Compound & Case & Theory & Kinetic energy of the fluorine atom's motion normal to the surface at 6.07 fs into the trajectory [eV] & Kinetic energy of the fluorine atom's motion normal to the surface at 12.95 fs into the trajectory [eV] & Kinetic energy of the fluorine atom's motion normal to the surface at 19.68 fs into the trajectory [eV] & Kinetic energy of the fluorine atom's motion normal to the surface at 29.31 fs into the trajectory [eV] & Kinetic energy of the fluorine atom's motion normal to the surface at 40.81 fs into the trajectory [eV] & Kinetic energy of the fluorine atom's motion normal to the surface at 53.88 fs into the trajectory [eV] \\
\hline
fluorinated monoclinic ZrO2(-111), with 18.0 F per nm² & recoil ejection of F from the surface, kick along the outward normal to the F atom, which has 2 F-Zr bonds to the surface and lies 0.86 Å below the highest atom, 1.33 nm² cell at 0 K, one trajectory after a recoil of 8.146 eV & r²SCAN molecular dynamics & 6.93 & 4.96 & 3.60 & 2.41 & 1.76 & 1.42 \\